Simulation summary

Calculations on orthorhombic LiTl<sub>3</sub>Te<sub>2</sub> (No. 72) with r²SCAN+rVV10 yield an average Bader volume of Li of 4.1 Å3, an average Bader volume of Tl of 31.7 Å3 and an average Bader volume of Te of 45.5 Å3. Calculations on monoclinic SrPdZrTe<sub>3</sub> (No. 11) with HSE06 yield a computed energy gap of 0.00 eV. Calculations on orthorhombic Pb<sub>2</sub>O(CO<sub>3</sub>) (No. 19) with r2SCAN yield a computed minimum direct band gap of 3.93 eV and a computed E<sub>g</sub>^SOC of 3.56 eV. Calculations on the 193Ir nuclear gamma resonance (NGR) spectrum of monoclinic IrSiTe (No. 14) with r2SCAN yield an Ir isomer shift relative to Ir metal of -0.07 mm/s. With r2SCAN, we obtain for V3SiN (Cmcm) a shear modulus G of 120 GPa, a Young's modulus of 308 GPa, a ν of 0.28, a ρ of 5.76 g/cm3, a bulk modulus B of 235 GPa and an A^U of 0.62. Calculations on RbSr2OsO5 (Immm) with r2SCAN yield a convex hull distance ΔE<sub>hull</sub> of 0.0 meV per atom, a cohesive energy per atom of 5.17 eV atom⁻¹, a ρ of 6.34 g/cm3 and a formation energy with SOC of -2.208 eV atom⁻¹. With r2SCAN, we obtain for tetragonal Co<sub>3</sub>FeN<sub>4</sub> (No. 121) a magnetization of 0.20 T and a spin polarization at the Fermi level of -3 %. With r²SCAN+rVV10, we obtain for hexagonal Y<sub>6</sub>MoSb<sub>2</sub> (No. 189) an electric field gradient V<sub>zz</sub> at Mo of 7.38 ×10²¹ V/m², a η of the EFG at Mo of 0.00, an absolute value of the nuclear quadrupole coupling constant of molybdenum of 3.93 MHz, a highest ν<sub>NQR</sub>(Mo) of 1.18 MHz, an electric field gradient V<sub>zz</sub> at Sb of -0.50 ×10²¹ V/m² and a η of the EFG at Sb of 0.00. Calculations on monoclinic Y<sub>6</sub>PTe<sub>3</sub>Se<sub>2</sub> (No. 12) with r²SCAN+rVV10 yield a mean Bader charge on yttrium atoms of 1.67 e, a mean Bader charge on phosphorus atoms of -2.38 e, a mean Bader charge on tellurium atoms of -1.45 e and a mean Bader charge on selenium atoms of -1.65 e. With r2SCAN, we obtain for monoclinic Na<sub>5</sub>AuO<sub>4</sub> (No. 12) a ΔE(VB1–VB2) of 0.13 eV. With r²SCAN shifted to the HSE06 gap, we obtain for Nd2W2O9 (P21/c) a RI (long-wavelength limit) of 2.16, a clamped-ion dielectric permittivity ε(∞) of 4.66, a refractive index n (λ = 589 nm) of 2.21, a long-wavelength birefringence of 0.109, a double refraction for 589 nm light of 0.126 and an Abbe value of 29. Calculations on rhombohedral V<sub>4</sub>W (No. 166) with r2SCAN yield a V–V nearest-neighbor distance of 2.59 Å and a shortest V–W distance of 2.60 Å. Calculations on RbK2TbV2O8 (P-3m1, No. 164) with r²SCAN shifted to the HSE06 gap (remark: 4f levels left out) yield an energy at which direct absorption first reaches 1 per micrometre of 5.10 eV, a computed absorption onset relative to the band gap of 0.12 eV, an energy at which direct absorption first reaches 10 per micrometre of 5.39 eV, a direct-transition absorption coefficient α(589 nm) of 0.00 per μm and an ideal solar cell efficiency for a 0.5 μm thick absorber with direct absorption only of 0.0 %. With r2SCAN, we obtain for Hf4AlSi4 (C2/m) an average volume per atom of 16.7 A^3/atom. With r2SCAN, we obtain for monoclinic Cu<sub>4</sub>PtO<sub>5</sub> (No. 10) a computed E<sub>g</sub>^SOC of 0.00 eV. With r2SCAN, we obtain for trigonal Y<sub>3</sub>GeS<sub>2</sub> (No. 164) an elastic modulus c<sub>11</sub> of 148 GPa, an elastic modulus c<sub>12</sub> of 41.5 GPa, an elastic modulus c<sub>13</sub> of 53.4 GPa, an elastic modulus c<sub>33</sub> of 128 GPa, an elastic modulus c<sub>44</sub> of 66.6 GPa and an elastic modulus c<sub>14</sub> of 16.5 GPa. With r2SCAN, we obtain for monoclinic SrAt<sub>2</sub>·2H<sub>2</sub>O (No. 15) an electron effective mass along a direction 3° from [001] of 0.22 mₑ, a b-axis electron effective mass of 0.23 mₑ and a m<sub>e</sub>* at 3° from the (100) plane normal of 0.24 mₑ. Calculations on θ-CuAl<sub>2</sub> (No. 140) with r2SCAN yield an elastic modulus c<sub>11</sub> of 196 GPa, an elastic modulus c<sub>12</sub> of 81.2 GPa, an elastic modulus c<sub>13</sub> of 67.6 GPa, an elastic modulus c<sub>33</sub> of 206 GPa, an elastic modulus c<sub>44</sub> of 28.9 GPa and an elastic modulus c<sub>66</sub> of 47.4 GPa. With r²SCAN+rVV10, we obtain for VHTe2 (R3m) a 5p-projected electron count per Te site in the occupied bands of 4.2 and a tellurium 5p band centre (filled states only, valence band top at zero) of -2.67 eV. With r2SCAN, we obtain for HfFe6Ga6 (Immm) a 5d-projected electron count per Hf site in the occupied bands of 3.2, a hafnium 5d band centre (filled states only, Fermi level at zero) of -2.64 eV, a 3d-projected electron count per Fe site in the occupied bands of 6.8, an iron 3d band centre (filled states only, Fermi level at zero) of -2.60 eV, a 4s-projected electron count per Ga site in the occupied bands of 1.2 and a gallium 4s band centre (filled states only, Fermi level at zero) of -6.83 eV. Calculations on K3NpO2F5 (I41/a) with r²SCAN+U yield a 3p-projected electron count per K site in the occupied bands of 6.0, a potassium 3p band centre (filled states only, valence band top at zero) of -10.91 eV, a 6d-projected electron count per Np site in the occupied bands of 1.5, a neptunium 6d band centre (filled states only, valence band top at zero) of -3.46 eV, a 5f-projected electron count per Np site in the occupied bands of 3.5 and a neptunium 5f band centre (filled states only, valence band top at zero) of -1.65 eV. With r²SCAN+rVV10, we obtain for Na3Mn2Se4 (C2/c) a ΔH<sub>f</sub> of -1.08 eV atom⁻¹. Calculations on monoclinic Sc<sub>2</sub>MgSn<sub>3</sub> (No. 15) with r2SCAN yield a mean Bader charge on scandium atoms of 1.39 e, a mean Bader charge on magnesium atoms of 1.47 e and a mean Bader charge on tin atoms of -1.42 e. With r2SCAN, we obtain for Ba3Cu2Fe2O5Se2 (I4/mmm) an average volume per atom of 16.5 A^3/atom. With r²SCAN+rVV10, we obtain for monoclinic C<sub>12</sub>H<sub>16</sub>N<sub>4</sub>NiO<sub>4</sub>S (No. 15) a mean Bader charge on nitrogen atoms of -1.20 e, a mean Bader charge on hydrogen atoms of 0.25 e, a mean Bader charge on nickel atoms of 1.24 e, a mean Bader charge on carbon atoms of 0.10 e, a mean Bader charge on oxygen atoms of -1.42 e and a mean Bader charge on sulfur atoms of 4.06 e. With r²SCAN+U, we obtain for trigonal NiV<sub>2</sub>O<sub>6</sub> (No. 162) a splitting between the top valence band and the next same-spin band of 0.00 eV. Calculations on rhombohedral SrHgF<sub>6</sub> (No. 166) with r2SCAN yield an abs(m<sub>spin</sub>) on Hg (SOC) of 0.51 μ_B and an abs(m<sub>spin</sub>) on F (SOC) of 0.20 μ_B. With r2SCAN, we obtain for triclinic Cu<sub>3</sub>Nb<sub>2</sub>O<sub>8</sub> (No. 2) a mean Bader charge on copper atoms of 1.25 e, a mean Bader charge on niobium atoms of 2.82 e and a mean Bader charge on oxygen atoms of -1.17 e. Calculations on orthorhombic Sr<sub>2</sub>InTeSe<sub>5</sub> (No. 36) with r²SCAN+rVV10 yield a 5s-projected electron count per In site in the occupied bands of 1.0, an indium 5s band centre (filled states only, Fermi level at zero) of -6.91 eV, a 5p-projected electron count per In site in the occupied bands of 1.7, a 5s-projected electron count per Te site in the occupied bands of 1.9, a tellurium 5s band centre (filled states only, Fermi level at zero) of -12.04 eV and a 5p-projected electron count per Te site in the occupied bands of 3.4. Calculations on orthorhombic TiCrSb (No. 62) with r2SCAN yield an elastic modulus c<sub>44</sub> of 41.5 GPa, an elastic modulus c<sub>55</sub> of 36.1 GPa and an elastic modulus c<sub>66</sub> of 70.0 GPa. Calculations on orthorhombic LiSrIn (No. 74) with r2SCAN yield a 5s-projected electron count per In site in the occupied bands of 1.5, an indium 5s band centre (filled states only, Fermi level at zero) of -5.12 eV, a 5p-projected electron count per In site in the occupied bands of 3.0 and an indium 5p band centre (filled states only, Fermi level at zero) of -1.32 eV. Calculations on triclinic Er<sub>6</sub>CoBr<sub>10</sub> (No. 2) with HSE06 (remark: 4f levels left out) yield a computed minimum direct band gap of 0.71 eV.